{"formula": "CsRbNa2Cd2O4", "sg": "C2", "case": "+2.4% biaxial strain in the (001) plane, other dimensions held", "xc": "hybrid DFT (HSE06)", "calculated bandgap energy [eV]": 2.53}